r²SCAN+rVV10 predicts that Cs7Ca2H11 in C2/m has a B0 of 13 GPa.

r2SCAN gives BaBe2O3 in Cmcm a calculated direct gap Eg^dir of 3.98 eV.